{"compound": "[Pt(SO4)(OH)(H2O)2]⁻(aq)", "system": "square planar, singlet, ligand bound by 1 sulfuryl O; ligand, in any protonation state: sulfate", "method": "ωB97M-V/SMD//B3LYP-D4 with no outer waters", "Wiberg bond order between Pt and the ligand's sulfuryl O": 0.43, "Wiberg index for the platinum–hydroxide bond": 0.54, "Pt–Ow Wiberg bond index (min)": 0.29, "largest Pt–water Wiberg bond order": 0.32}